1. zinc-blende SiGe, Zn_i, ordered alloy, lowest-energy configuration for each charge state: HSE06 (remark: a charge isn't stable at this strain; not checked against measurements) transition level above the valence band top at +2% biaxial strain in the (001) plane (+2/+1) -0.040 eV
2. alpha-quartz silicon(IV) oxide (P3221), Ag_i, ground-state structure at each charge state q: HSE06 (remark: a doubtful state; it may have changed its form; not checked against measurements) transition level above the valence band top at +2% biaxial strain in the (001) plane (+1/-1) 5.379 eV